crystal & space group & case & functional & remark & result \\
\hline
ordered RbCl$_{0.8}$I$_{0.2}$ & C2/m, No. 12 & (110) facet, 13.4 Å thin film & r²SCAN & - & mean nearest-neighbour distance 3.196 angstrom; film thickness (nucleus to nucleus) 12.58 angstrom; closest atom–atom distance 3.018 angstrom \\
AlCu$_3$Pt$_4$ & C2/m, No. 12 & (100) facet, 5.9 Å thin film & r²SCAN & - & mean nearest-neighbour distance 2.571 angstrom; film thickness (nucleus to nucleus) 4.134 angstrom; closest atom–atom distance 2.511 angstrom \\
Al$_4$NiRh$_5$ & P4/mmm, No. 123 & (110) facet, 4.2 Å thin film & r²SCAN & - & mean nearest-neighbour distance 2.507 angstrom; film thickness (nucleus to nucleus) 2.205 angstrom; closest atom–atom distance 2.485 angstrom \\
FSe$_2$SrY & P4/nmm, No. 129 & (100) facet, 8.1 Å thin film & HSE & - & mean nearest-neighbour distance 2.563 angstrom; film thickness (nucleus to nucleus) 6.675 angstrom; closest atom–atom distance 2.334 angstrom \\
CrIr2Pd & R-3m & (10-10) surface, 7.7 Å film & r²SCAN & - & mean nearest-neighbour distance 2.479 angstrom; film thickness (nucleus to nucleus) 7.524 angstrom; closest atom–atom distance 2.192 angstrom \\
CuLaRhZn & R3m, No. 160 & (11-20) facet, 4.3 Å thin film & r²SCAN & - & mean nearest-neighbour distance 2.548 angstrom; film thickness (nucleus to nucleus) 2.554 angstrom; closest atom–atom distance 2.436 angstrom \\
LaPd2Sn2 & C2/m & (010) surface, 13.6 Å film & r²SCAN & - & mean nearest-neighbour distance 2.769 angstrom; film thickness (nucleus to nucleus) 12.90 angstrom; closest atom–atom distance 2.600 angstrom \\
Co$_2$Fe & C2/m, No. 12 & (001) facet, 15.8 Å thin film & GGA-PBEsol & - & mean nearest-neighbour distance 2.359 angstrom; film thickness (nucleus to nucleus) 14.89 angstrom; closest atom–atom distance 2.284 angstrom \\
Mo$_2$Ta$_5$ & - & (001)-oriented slab, slab thickness ca. 14 Å, Miller indices {310} in the underlying cubic lattice, V substitution at the outermost Ta positions & GGA-PBEsol & - & mean nearest-neighbour distance 2.634 angstrom; thickness excluding van der Waals radii 12.65 angstrom; distance from a substituted site to the nearest host atom in the film 2.428 angstrom \\
Hf2MoPtSi2 & Pmn21 & (010) surface, 13.4 Å film & r²SCAN & - & mean nearest-neighbour distance 2.557 angstrom; film thickness (nucleus to nucleus) 12.87 angstrom; closest atom–atom distance 2.425 angstrom \\
AsBa$_4$Br$_5$ & Immm, No. 71 & (100) facet, 9.7 Å thin film & r²SCAN & - & mean nearest-neighbour distance 3.163 angstrom; film thickness (nucleus to nucleus) 7.751 angstrom; closest atom–atom distance 3.029 angstrom \\
LaFeAl4 & Pmma & (001) surface, 20.7 Å film & r²SCAN & - & mean nearest-neighbour distance 2.554 angstrom; film thickness (nucleus to nucleus) 19.19 angstrom; closest atom–atom distance 2.300 angstrom \\
MoSeTe$_3$W & - & atomically thin sheet & r²SCAN & - & mean nearest-neighbour distance 2.634 angstrom; thickness excluding van der Waals radii 3.665 angstrom; length of lattice vector a 3.496 angstrom; lattice constant b 6.057 angstrom; average distance between Te and its 3 nearest neighbours 2.723 angstrom \\
SrMg2PtGa & - & (100) film, about 9 Å thick, with Si for the outermost Ga & GGA-PBEsol & - & mean nearest-neighbour distance 2.662 angstrom; thickness excluding van der Waals radii 6.560 angstrom; distance from a substituted site to the nearest host atom in the film 2.316 angstrom \\
LaMgPd & P-62m, No. 189 & (10-10) facet, 6.6 Å thin film & r²SCAN & - & mean nearest-neighbour distance 2.837 angstrom; film thickness (nucleus to nucleus) 5.284 angstrom; closest atom–atom distance 2.689 angstrom \\
AlMn$_2$ & I4/mmm, No. 139 & (101) facet, 10.5 Å thin film & r²SCAN & doubtful & mean nearest-neighbour distance 2.334 angstrom; film thickness (nucleus to nucleus) 9.258 angstrom; closest atom–atom distance 2.147 angstrom \\
SnY$_2$Zn & P2$_1$/m, No. 11 & (010) facet, 6.3 Å thin film & r²SCAN & - & mean nearest-neighbour distance 2.871 angstrom; film thickness (nucleus to nucleus) 4.593 angstrom; closest atom–atom distance 2.728 angstrom \\
rock-salt gallium mononitride & Fm-3m, No. 225 & (110) facet, 4.5 Å thin film & r²SCAN & - & mean nearest-neighbour distance 2.066 angstrom; film thickness (nucleus to nucleus) 2.892 angstrom; closest atom–atom distance 2.052 angstrom \\
C$_2$FeSc$_2$ & C2/m, No. 12 & (001) facet, 10.8 Å thin film & r²SCAN & - & mean nearest-neighbour distance 1.966 angstrom; film thickness (nucleus to nucleus) 9.525 angstrom; closest atom–atom distance 1.759 angstrom \\
MoNi$_2$Zn & P4/mmm, No. 123 & (110) facet, 7.4 Å thin film & r²SCAN & - & mean nearest-neighbour distance 2.470 angstrom; film thickness (nucleus to nucleus) 5.847 angstrom; closest atom–atom distance 2.411 angstrom \\
Bi$_2$GeSe$_4$ & R-3m, No. 166 & atomically thin sheet, 2-layer & r2SCAN+rVV10 & - & mean nearest-neighbour distance 2.834 angstrom; thickness excluding van der Waals radii 23.30 angstrom; avg. interlayer spacing 13.07 angstrom \\
rock-salt gallium monotelluride & - & (110) facet, 4.1 Å thin film & r²SCAN & - & mean nearest-neighbour distance 2.748 angstrom; film thickness (nucleus to nucleus) 2.685 angstrom; closest atom–atom distance 2.748 angstrom \\
In$_2$Mg$_3$Ni$_2$ & R-3m, No. 166 & (10-11) facet, 11.5 Å thin film & r²SCAN & - & mean nearest-neighbour distance 2.644 angstrom; film thickness (nucleus to nucleus) 9.763 angstrom; closest atom–atom distance 2.579 angstrom \\
AlAsGa$_2$Te$_3$ & Cm, No. 8 & (010) facet, 6.1 Å thin film & HSE & - & mean nearest-neighbour distance 2.493 angstrom; film thickness (nucleus to nucleus) 6.090 angstrom; closest atom–atom distance 2.396 angstrom \\
F$_6$FeY & Fm-3m, No. 225 & (001) facet, 8.2 Å thin film & r²SCAN & - & mean nearest-neighbour distance 1.952 angstrom; film thickness (nucleus to nucleus) 8.198 angstrom; closest atom–atom distance 1.773 angstrom \\
AlO$_4$W & Cmmm, No. 65 & (100) facet, 6.3 Å thin film & r²SCAN & - & mean nearest-neighbour distance 1.799 angstrom; film thickness (nucleus to nucleus) 6.340 angstrom; closest atom–atom distance 1.661 angstrom \\
Pb$_3$SeSn$_2$Te$_4$ & Imm2, No. 44 & (100) facet, 6.7 Å thin film & r²SCAN & - & mean nearest-neighbour distance 3.051 angstrom; film thickness (nucleus to nucleus) 4.513 angstrom; closest atom–atom distance 2.760 angstrom \\
Al$_2$IrLa & Cmcm, No. 63 & (001) facet, 11.0 Å thin film & r²SCAN & - & mean nearest-neighbour distance 2.604 angstrom; film thickness (nucleus to nucleus) 9.770 angstrom; closest atom–atom distance 2.458 angstrom \\
KScSeTe & R3m, No. 160 & (11-20) facet, 6.1 Å thin film & HSE & - & mean nearest-neighbour distance 2.823 angstrom; film thickness (nucleus to nucleus) 5.065 angstrom; closest atom–atom distance 2.536 angstrom \\
Cl$_2$Fr$_4$O & - & (100)-oriented slab, thickness: approx. 14 Å, indexing: ordered cell, substitution: Rb for outermost Fr & GGA-PBEsol & - & mean nearest-neighbour distance 2.982 angstrom; thickness excluding van der Waals radii 11.61 angstrom; distance from a substituted site to the nearest host atom in the film 2.912 angstrom \\
Ca$_3$In$_2$Mg$_2$ & Immm, No. 71 & (100) facet, 9.3 Å thin film & r²SCAN & - & mean nearest-neighbour distance 3.084 angstrom; film thickness (nucleus to nucleus) 7.708 angstrom; closest atom–atom distance 2.874 angstrom \\
Al$_8$Mo$_3$ & C2/m, No. 12 & (100) facet, 4.5 Å thin film & r²SCAN & - & mean nearest-neighbour distance 2.604 angstrom; film thickness (nucleus to nucleus) 3.739 angstrom; closest atom–atom distance 2.344 angstrom \\